DFT results

| Formula | Space group | Case | Method | Remark | Result |
|---|---|---|---|---|---|
| AuSnBi | I4mm | - | rev-vdW-DF2 | doubtful | mean Fermi velocity 8.781 10⁵ m/s |
| Re3Si | Fm-3m | on the lattice of Ti3Si | PBEsol | doubtful | mean Fermi velocity 3.526 10⁵ m/s |
| Ti3Sn | Pm-3m | +1.6% biaxial (001) strain at constant perpendicular cell length | r2SCAN+SOC | - | mean Fermi velocity 1.783 10⁵ m/s; energy relative to the unstrained cell 7.166 meV/atom; mean in-plane stress, positive in tension 3.786 GPa |
| Bi2PS | R-3m | - | N12 | - | mean Fermi velocity 8.765 10⁵ m/s |
| Ba2IrAu | R3m | -1.2% biaxial strain in the (0001) plane | PBEsol | - | mean Fermi velocity 2.414 10⁵ m/s; energy relative to the unstrained cell 3.887 meV/atom; mean in-plane stress, positive in tension -1.302 GPa |
| Hf2InN | R-3m | +1% uniaxial strain along [11-20] | WC | doubtful | mean Fermi velocity 4.433 10⁵ m/s |
| YPo | P63/mmc | - | r2SCAN | doubtful | mean Fermi velocity 4.031 10⁵ m/s |
| TiRh | P4/mmm | +1.5% uniaxial strain along [001] | PBEsol | - | mean Fermi velocity 3.560 10⁵ m/s; energy relative to the unstrained cell 1.498 meV/atom; uniaxial stress, positive in tension 2.439 GPa |
| NiPd2Fe | P4/mmm | - | MVS | doubtful | mean Fermi velocity 3.578 10⁵ m/s |
| BaNi2Si | R3m | - | HISS | doubtful | mean Fermi velocity 4.789 10⁵ m/s |
| V2Cu | Fmmm | +2.4% biaxial (001) strain at constant perpendicular cell length | SG4 | - | mean Fermi velocity 3.143 10⁵ m/s; energy relative to the unstrained cell 15.98 meV/atom; mean in-plane stress, positive in tension 8.440 GPa |
| NiAs-type ScTe | - | - | PBEsol | doubtful | mean Fermi velocity 3.140 10⁵ m/s |
| HgSnSeTe | Amm2 | - | HSE06 | doubtful | mean Fermi velocity 11.90 10⁵ m/s |
| Au2AgSb | P4/mmm | - | WC | doubtful | mean Fermi velocity 7.281 10⁵ m/s |
| SrLiSn | P-6m2 | - | HSE03 | doubtful | mean Fermi velocity 8.038 10⁵ m/s |
| AgSnBi | I4mm | - | N12-SX | doubtful | mean Fermi velocity 11.17 10⁵ m/s |
| TaSn | P63/mmc | - | rSCAN | doubtful | mean Fermi velocity 3.054 10⁵ m/s |
| WCo2Ni | P4/mmm | - | HSE06 | - | mean Fermi velocity 4.581 10⁵ m/s |
| NbPdAg | I4mm | - | PBEsol | - | mean Fermi velocity 1.929 10⁵ m/s |
| HfPo | F-43m | - | PBEsol+SOC | doubtful | mean Fermi velocity 2.265 10⁵ m/s |
| L12 FePd3 | - | under an applied pressure of 5 GPa | r2SCAN | doubtful | mean Fermi velocity 3.790 10⁵ m/s |
| In2CuSn | Fm-3m | at 4 GPa | rSCAN | doubtful | mean Fermi velocity 8.710 10⁵ m/s |
| TaCu2 | Immm | - | PBEsol | - | mean Fermi velocity 5.165 10⁵ m/s |
| CaIn2Sb | P4/mmm | - | r2SCAN+SOC | doubtful | mean Fermi velocity 7.935 10⁵ m/s |